Simulation summary

- InAu2Y3 [P4/mmm, tetragonal], biaxial ε∥ = -1%, (100) plane: WC near-Fermi-level density of states (DOS, window half-width ≈ 0.2 eV) 0.666 states/eV per atom, E_strained − E_unstrained 1.255 meV per atom, average in-plane normal stress (+ tensile, − compressive) -0.927 GPa
- Pt3RhIr2Ti2 [Fmmm, orthorhombic]: HSEsol average volume per atom 14.1 A^3/atom
- In3B2As5 [Imm2, orthorhombic]: GGA-PBEsol average volume per atom 21.3 A^3/atom
- TiNbTaSi6 [P2, monoclinic]: AM05 average volume per atom 14.1 A^3/atom